1. orthorhombic Co2ClI5 in #38: r2SCAN+rVV10 formation energy -0.5 eV per atom
2. orthorhombic barium chromate in #62: DFT-PBEsol formation energy -2.5 eV per atom; vs observed: formation enthalpy = -1446 kJ/mol (298 K)
3. orthorhombic Ti2NbMoSi4 in #47: MACE-MPA-0 (machine-learned potential) formation energy -0.4 eV per atom
4. CdGeO3 in R-3c: r2SCAN+D3(BJ) (remark: doubtful: it includes the strain energy of another functional's geometry) formation energy -1.6 eV per atom
5. cubic MgMnAu2 in #225: TM formation energy -0.3 eV per atom
6. Mo3W3Sn2 in R-3: DFT-HSE06 formation energy 0.2 eV per atom
7. monoclinic BiSb3As4Se4 in #8: optB88-vdW (remark: doubtful: it includes the strain energy of another functional's geometry) formation energy -0.1 eV per atom
8. rhombohedral Mg3Cd4Se7 in #160: PET-MAD-S 1.6 (machine-learned potential) formation energy -1.1 eV per atom
9. cubic MgSiCo2 in #225: MS1 formation energy -0.3 eV per atom
10. Co2Pt2Ni3 in Cm: DFT-r2SCAN formation energy -0.1 eV per atom
11. orthorhombic Tl2Cu2STe in #38: SCAN formation energy -0.2 eV per atom
12. tetragonal Al5PtNi2 in #139: rev-vdW-DF2 formation energy -0.6 eV per atom
13. Hf5Te4 in I4/m: DFT-r2SCAN formation energy -0.7 eV per atom
14. orthorhombic TaVPt4Ni2 in #21: PET-OMat-S (machine-learned potential) formation energy -0.5 eV per atom
15. In4GeO4 in Cmc21: DFT-HSE06 formation energy -1.1 eV per atom
16. tetragonal MgZr4N5 in #87: r2SCAN+rVV10 formation energy -1.9 eV per atom
17. Mo2SnC in R3m: PET-OMat-S (machine-learned potential) formation energy 0.0 eV per atom
18. SnC2Si13 in P-42m: MACE-MPA-0 (machine-learned potential) formation energy 0.2 eV per atom
19. tetragonal HfMgTi2Sb2 in #107: revTPSS (remark: doubtful: it includes the strain energy of another functional's geometry) formation energy -0.5 eV per atom
20. tetragonal SrAg2Pb2 in #129: DFT (LDA) formation energy -0.3 eV per atom
21. monoclinic MgGa2Se3Te in #5: DFT-PBEsol formation energy -0.7 eV per atom
22. rhombohedral ZnAg2Mn2O6 in #148: rSCAN (remark: doubtful: it includes the strain energy of another functional's geometry) formation energy -1.4 eV per atom
23. tetragonal NiPt5Cu4 in #123: DFT-r2SCAN formation energy -0.2 eV per atom
24. cubic RaCaScSbO6 in #216: DFT-r2SCAN formation energy -2.9 eV per atom
25. orthorhombic AlNb2Mo in #71: RPA@r2SCAN formation energy -0.1 eV per atom
26. cubic RhAg7 in #225: DFT-r2SCAN formation energy 0.1 eV per atom
27. hexagonal IrCo5 in #189: r2SCAN+rVV10 formation energy 0.0 eV per atom
28. tetragonal W4CoP in #124: optB88-vdW formation energy -0.1 eV per atom
29. triclinic C4H5BrClN3 in #2: r2SCAN+D3(BJ) formation energy -0.2 eV per atom
30. orthorhombic SnPd4In in #65: DFT-r2SCAN formation energy -0.5 eV per atom
31. tetragonal MoGeO4 in #113: DFT-r2SCAN formation energy -1.9 eV per atom
32. orthorhombic ScZrNO2 in #24: TM (remark: doubtful: it includes the strain energy of another functional's geometry) formation energy -2.7 eV per atom